Computed values

Ta(110) at a terrace loading of 3.3 F/nm², etch step *TaO + *F → TaOF(g) (the Ta is an adatom, and takes F from the terrace), 1.23 nm² cell
functional: r2SCAN+rVV10
zero-point correction to the activation barrier: -0.01 eV
zero-point contribution to ΔE_rxn to the separated products: -0.02 eV

H-passivated Ge(100)-(2×1), each dimer atom bonded to one H, reaction Ge-H* + ZnEt2 → Ge-Et* + ZnHEt (ligand's swap with surface hydrogen), 1.28 nm² cell
functional: r2SCAN+rVV10
change in activation energy on including ZPE, with the adsorbed state as the initial state: -0.03 eV
zero-point correction to E_TS, with the separated reactants as the zero of energy: -0.03 eV
zero-point correction to E_ads before reaction: 0.00 eV
ZPE contribution to the overall reaction energy, with reactants and products both at infinite separation: 0.00 eV

otherwise bare InN(10-10), reaction Al(CH3)2* → AlCH3* + CH3* (decomposition of an adsorbed fragment; the group's CH3 moves to a surface In atom that is three or more bonds from its site, and its Al atom bonds to a surface N atom that is two bonds from its site) at two bonded surface atoms (In-H and N-Al(CH3)2), 1.61 nm² cell
functional: r2SCAN+rVV10
ΔE_ZPE of the barrier from an intermediate: 0.01 eV

α-cristobalite SiO2(101) with 4.9 single silanols per nm², reaction O-VO(OiPr)2* + H → O-VO(OiPr)* + iPrOH (ligand's removal by a hydrogen atom; following O-H* + VO(OiPr)3 → O-VO(OiPr)2* + iPrOH; the grafted V is bonded to one O of the surface), 1.63 nm² cell
functional: r2SCAN+rVV10
change in activation energy on including ZPE, with the adsorbed state as the initial state: 0.03 eV
zero-point correction to E_TS, with the separated reactants as the zero of energy: 0.05 eV
zero-point correction to E_ads before reaction: 0.02 eV
ZPE contribution to the overall reaction energy, with reactants and products both at infinite separation: 0.24 eV

β-Si3N4(0001) with 6.0 NH2 and 6.0 NH per nm², reaction Ta-N-H* + AlCl3 → Ta-N-AlCl2* + HCl (next cycle's ligand exchange; following N-H* + TaCl5 → N-TaCl4* + HCl and then N-TaCl4* + NH3 → N-TaCl3(NH2)* + HCl and then N-TaCl3(NH2)* + NH3 → N-TaCl2(NH2)2* + HCl and then N-TaCl2(NH2)2* + NH3 → N-TaCl(NH2)3* + HCl and then N-TaCl(NH2)3* + NH3 → N-Ta(NH2)4* + HCl; the grafted Ta is bonded to one NH of the surface), 1.50 nm² cell
functional: r2SCAN+rVV10
zero-point correction to the activation barrier (from an intermediate): -0.14 eV
ΔZPE‡ relative to the separated reactants: -0.06 eV
zero-point correction to the adsorption energy of the unreacted molecule: 0.03 eV
ΔE_ZPE of reaction, separated products minus separated reactants: -0.10 eV

otherwise H-covered Si(001)-(2×1) with SB steps (rebonded), reaction SiH2Cl2(g) → SiH2Cl* + Cl* (dissociative adsorption) at two neighbouring rebonded atoms at a step's foot (bare Si and bare Si), 4.73 nm² cell
functional: r2SCAN+rVV10
change in activation energy on including ZPE, with the adsorbed state as the initial state: -0.02 eV
zero-point correction to E_TS, with the separated reactants as the zero of energy: -0.01 eV
zero-point correction to E_ads before reaction: 0.01 eV
zero-point vibrational contribution to the energy of reaction, with the separated reactants as the zero of energy and the product as the final state: 0.02 eV

otherwise clean AlAs(110) surface, reaction AsH3(g) + Cl* → AsH2* + HCl(g) (exchange with a surface group; the molecule's H atom bonds to the surface group's Cl atom, and the rest of the molecule stays on the surface) at a surface Al atom, a neighbouring As bears H, 1.36 nm² cell
functional: r2SCAN+rVV10
remark: the saddle may be that of another motion
change in zero-point energy from the adsorbed initial state to the transition state: -0.04 eV
ΔZPE‡ relative to the separated reactants: 0.02 eV

hydroxylated HfO2 (monoclinic) (-111), 2.3 terminal + 2.3 bridging OH/nm^2, reaction O-Sn(NMe2)3* + H2O → O-Sn(NMe2)2(OH)* + HNMe2 (co-reactant's ligand exchange; following O-H* + Sn(NMe2)4 → O-Sn(NMe2)3* + HNMe2; the grafted Sn is bonded to two O of the surface), 1.31 nm² cell
functional: r2SCAN+rVV10
change in activation energy on including ZPE, with the adsorbed state as the initial state: -0.01 eV
zero-point correction to E_TS, with the separated reactants as the zero of energy: 0.12 eV
zero-point correction to E_ads before reaction: 0.13 eV
ZPE contribution to the overall reaction energy, with reactants and products both at infinite separation: 0.05 eV

GaAs(111)B-2×2 free of foreign adsorbates, reaction Zn(CH3)2(g) → ZnCH3* + CH3* (dissociative adsorption) at two atoms of one trimer (bare As and bare As), 1.66 nm² cell
functional: r2SCAN+rVV10
change in activation energy on including ZPE, with the adsorbed state as the initial state: -0.03 eV
zero-point correction to E_TS, with the separated reactants as the zero of energy: 0.02 eV
zero-point correction to E_ads before reaction: 0.04 eV
zero-point vibrational contribution to the energy of reaction, with the separated reactants as the zero of energy and the product as the final state: 0.07 eV

(100)-oriented ZrN with a clean surface, etch step CH3F(g) → CH3 (on 1 Zr) + F (on 1 Zr) (CH3F breaking its C-F bond), 1.36 nm² cell
functional: r2SCAN+rVV10
ZPE(TS) − ZPE(adsorbed state): -0.11 eV
ZPE(TS) − ZPE(separated reactants): -0.06 eV
ΔZPE of adsorption before reaction: 0.04 eV
difference in zero-point vibrational energy between the product and the separated reactants: -0.10 eV

bare ZrO2(-111) in the monoclinic phase, reaction Zr(NMe2)4 → Zr(NMe2)3* + NMe2* (dissociative adsorption), 1.33 nm² cell
functional: r2SCAN+rVV10
remark: other bonds change too; the saddle covers only a later part of the step
change in zero-point energy from the adsorbed initial state to the transition state: -0.03 eV
ΔZPE‡ relative to the separated reactants: -0.04 eV

H-covered diamond(110), reaction CH3(g) + H* → CH4(g) (abstraction by a radical) at a surface C atom, 1.07 nm² cell
functional: r2SCAN+rVV10
change in activation energy on including ZPE, with the adsorbed state as the initial state: -0.08 eV
zero-point correction to E_TS, with the separated reactants as the zero of energy: -0.04 eV
zero-point correction to E_ads before reaction: 0.04 eV
ZPE contribution to the overall reaction energy, with reactants and products both at infinite separation: 0.05 eV